Simulation summary

Task: estimate the MACE-MPA-0 (machine-learned potential) result for the V₇Sn(100) surface in I4/mmm, #139 (t_film = 10.6 Å).
Answer: γ_surf 2.06 J/m2

Q: What does DFT-HSE06 give for the RbCaBrI₂(010) surface in P2₁/m, #11 (t_film = 6.9 Å)?
A: The γ_surf is 0.19 J/m2.

Q: What does DFT-r2SCAN give for the LaRhGe₂(001) surface in Cmcm, #63 (t_film = 4.3 Å)?
A: The γ_surf is 1.17 J/m2.

Q: What does PET-OMAD-S (machine-learned potential) give for the (110) surface of rock-salt GaN in Fm-3m (13.4 Å film)?
A: The γ_surf is 1.92 J/m2.

Task: estimate the DFT (LDA) result for the (11-20) surface of In5As2Sb3 in R-3m (6.1 Å film) (remark: doubtful: it includes the strain energy of another functional's geometry).
Answer: γ_surf 0.66 J/m2

Task: estimate the DFT-PBEsol result for the Co₂NiCu₃(112̄0) surface in P3m1, #156 (t_film = 3.7 Å).
Answer: γ_surf 2.35 J/m2

Q: What does MACE-MPA-0 (machine-learned potential) give for the LaCoC₂(010) surface in Cc, #9 (t_film = 13.5 Å)?
A: The γ_surf is 1.29 J/m2.

Task: estimate the r2SCAN+D3(BJ)+SOC result for the Ca₃Mg₂In₃(100) surface in Immm, #71 (t_film = 11.7 Å) (remark: doubtful: it includes the strain energy of another functional's geometry).
Answer: γ_surf 1.10 J/m2

Task: estimate the DFT-HSE06 result for the Ru₃Rh(100) surface in Imm2, #44 (t_film = 5.4 Å) (remark: doubtful: it includes the strain energy of another functional's geometry).
Answer: γ_surf 3.43 J/m2

Task: estimate the r2SCAN+rVV10 result for the Co₂Ge₃O₈(100) surface in C2/m, #12 (t_film = 4.8 Å) (remark: doubtful: it includes the strain energy of another functional's geometry).
Answer: γ_surf 0.87 J/m2

Q: What does HSE12s give for the (100) surface of Sc2O in I41/amd (10.9 Å film) (remark: doubtful: it includes the strain energy of another functional's geometry)?
A: The γ_surf is 1.28 J/m2.

Q: What does DFT-r2SCAN give for the orthorhombic calcium metagermanate perovskite(001) surface (t_film = 7.9 Å) (remark: doubtful: it includes the strain energy of another functional's geometry)?
A: The γ_surf is 1.33 J/m2.

Q: What does DFT-PBEsol give for the (100) surface of Fe7Ni3 in C2/m (18.8 Å film)?
A: The γ_surf is 2.75 J/m2.

Task: estimate the DFT-HSE06 result for the LaZnAl(110) surface in C2/m, #12 (t_film = 11.8 Å) (remark: doubtful: it includes the strain energy of another functional's geometry).
Answer: γ_surf 1.39 J/m2

Q: What does HSE12 give for the (100) surface of RuAl2 in Fddd (10.6 Å film) (remark: doubtful: it includes the strain energy of another functional's geometry)?
A: The γ_surf is 2.79 J/m2.

Q: What does DFT-HSE06 give for the (100) surface of SrIr2As2 in I4/mmm (6.1 Å film) (remark: doubtful: it includes the strain energy of another functional's geometry)?
A: The γ_surf is 1.12 J/m2.

Q: What does DFT-PBEsol give for the (100) surface of SrAu2Sn2 in P4/nmm (9.3 Å film)?
A: The γ_surf is 0.71 J/m2.

Task: estimate the DFT (LDA) result for the (010) surface of CdAs2 in Pna21 (8.5 Å film) (remark: doubtful: it includes the strain energy of another functional's geometry).
Answer: γ_surf 0.78 J/m2

Q: What does HSE12s give for the Mn₄AuC₂As(112̄0) surface in P6̄m2, #187 (t_film = 7.4 Å) (remark: doubtful: it includes the strain energy of another functional's geometry)?
A: The γ_surf is 0.73 J/m2.

Task: estimate the DFT-r2SCAN result for the (11-20) surface of Y4SnC2Bi in P-6m2 (7.2 Å film).
Answer: γ_surf 1.07 J/m2

Q: What does MACE-MPA-0 (machine-learned potential) give for the (010) surface of Na2Cu2ZrS4 in C2/m (3.7 Å film)?
A: The γ_surf is 0.32 J/m2.

Task: estimate the r2SCAN+SOC result for the AuGa(112̄0) surface in P6₃/mmc, #194 (t_film = 9.6 Å) (remark: doubtful: it includes the strain energy of another functional's geometry).
Answer: γ_surf 0.92 J/m2

Q: What does DFT-r2SCAN give for the (110) facet of AlVO₄ (aluminum vanadate) in Cmcm, #63 (t_film = 9.1 Å)?
A: The γ_surf is 1.53 J/m2.

Task: estimate the PET-MAD-S 1.6 (machine-learned potential) result for the SrAu₂SnSe₄(010) surface in I222, #23 (t_film = 11.8 Å).
Answer: γ_surf 0.28 J/m2

Task: estimate the r2SCAN+rVV10 result for the Ti₃TaCoAl₅(110) surface in P4mm, #99 (t_film = 5.9 Å) (remark: doubtful: it includes the strain energy of another functional's geometry).
Answer: γ_surf 2.21 J/m2

Task: estimate the WC result for the Rh₂AgZn₃(101) surface in P4/mmm, #123 (t_film = 11.5 Å) (remark: doubtful: it includes the strain energy of another functional's geometry).
Answer: γ_surf 2.13 J/m2

Q: What does r2SCAN+rVV10 give for the (112̄0) facet of CuAlSe₂ (copper aluminum diselenide) in R3m, #160 (t_film = 9.9 Å)?
A: The γ_surf is 0.42 J/m2.

Q: What does rev-vdW-DF2 give for the Sc₃Zr(112̄0) surface in P6̄m2, #187 (t_film = 9.8 Å) (remark: doubtful: it includes the strain energy of another functional's geometry)?
A: The γ_surf is 1.47 J/m2.

Task: estimate the PET-OMat-S (machine-learned potential) result for the In₂Ga₂PSb₃(112̄0) surface in P3m1, #156 (t_film = 6.5 Å).
Answer: γ_surf 0.37 J/m2

Task: estimate the MACE-MPA-0 (machine-learned potential) result for the PdNiSb(110) surface in F4̄3m, #216 (t_film = 4.1 Å).
Answer: γ_surf 0.93 J/m2

Task: estimate the r2SCAN+rVV10 result for the (11-20) surface of SrMgPd2 in R-3m (9.0 Å film) (remark: doubtful: it includes the strain energy of another functional's geometry).
Answer: γ_surf 1.05 J/m2

Q: What does WC give for the Mo₈Ru(110) surface in I4/mmm, #139 (t_film = 13.2 Å) (remark: doubtful: it includes the strain energy of another functional's geometry)?
A: The γ_surf is 3.14 J/m2.